Computed values

When Hf2CN4 (P-3m1) is calculated with mTASK, the me* is 0.76 mₑ.

We ran r²SCAN+rVV10 on SiBiTe3 (P-31m) and found that its me* is 0.26 mₑ.